{"formula": "CuAgIn4Sb2Se4", "sg": "C222", "xc": "r²SCAN", "R at 589 nm [%]": 28.11, "optical constant n at 589 nm": 3.095, "imaginary part of the refractive index at 589 nm": 0.670, "optical constant n at 193 nm": 1.247, "imaginary part of the refractive index at 193 nm": 1.895}
{"formula": "Ca2 Ga1 P3 Pd7", "sg": "I-4m2, no. 119", "case": "neutral point defect Ca_Pd (site 3 of 4), 26-atom cell, chemical potentials of the pure elements", "xc": "TM", "remark": "doubtful: it includes the strain energy of another functional's geometry", "defect formation enthalpy ΔH_f [eV]": 0.65}
{"formula": "Co1 Ir3 Ru1", "case": "film with its surfaces parallel to the (001) planes, around 10 Å in thickness, indices relative to the ordered structure's axes, outermost Ir exchanged for Rh", "xc": "r²SCAN", "remark": "doubtful", "DOS near E_F (about ±0.2 eV) [states/eV per atom]": 1.101, "near-E_F spin polarization [%]": -5.63, "maximum local spin moment [μ_B]": 1.883}
{"formula": "Co2 In1 U2(1 0 0) surface", "sg": "P4/mbm, no. 127", "case": "3.7 Å thick film", "xc": "GGA-PBEsol", "DOS near E_F (about ±0.2 eV) [states/eV per atom]": 2.170}
{"formula": "Ba3 In2 O4 S2", "sg": "I4/mmm, no. 139", "xc": "r2SCAN+D3(BJ)-ATM", "formation energy from the elements [eV atom⁻¹]": -2.24}
{"formula": "Co2 Ta1 Ti1(1 1 0) surface", "sg": "P4/mmm, no. 123", "case": "8.0 Å thick film", "xc": "r²SCAN", "work function Φ [eV]": 4.36}
{"formula": "Cu2 P2 Th1(11-20) surface", "sg": "P-3m1, no. 164", "case": "7.9 Å thick film", "xc": "HSE12s", "ionisation energy [eV]": 3.93}
{"formula": "Ag1 Al2 Cu1 Te4", "sg": "I-4, no. 82", "xc": "LDA", "V/N [A^3/atom]": 27.7}
{"formula": "Nb1 Sb1 Zr1(1 0 0) surface", "sg": "Pnma, no. 62", "case": "7.3 Å thick film", "xc": "r²SCAN", "nearest-neighbor distance averaged over all atoms [angstrom]": 2.776, "extent of the slab's atomic coordinates along the surface normal [angstrom]": 5.839, "min. internuclear distance [angstrom]": 2.687}
{"formula": "Cd1 Cu2 Ge1 Se3 Te1", "sg": "Cm, no. 8", "case": "point defect P_Te, 1 in every 4 substituted", "xc": "GGA-PBEsol", "substitution energy [eV]": 0.37}
{"formula": "LaRhSn2", "sg": "R-3m", "case": "Ag substituting for Rh, 1 in 8", "xc": "SevenNet-l3i5 (machine-learned potential)", "substitution energy [eV]": 1.12}
{"formula": "Cu1 Ni2 Zr1", "sg": "I4/mmm, no. 139", "xc": "r2SCAN+rVV10", "formation energy from the elements [eV atom⁻¹]": -0.30}